Calculated properties

Compound; System; Functional; Remark; Mean length of the stretching bonds [Å]
(101) surface of α-cristobalite SiO₂ with 4.9 Q³ silanols/nm²; band of the Mo-O stretch of O bonded to Mo (one mode per cell) at the reacting site after the step O-MoOCl3* + H2S → O-MoOCl2(SH)* + HCl (earlier: MoOCl4 binds at O-H and loses Cl as HCl), supercell cross-section 1.6 nm²; rev-vdW-DF2; the product may have lower forms; 1.673